molysite (FeCl3) [R-3], (10-14) surface, ending in Cl over FeCl2, from the bulk band edges by r²SCAN+U+rVV10 → electron affinity 5.98 eV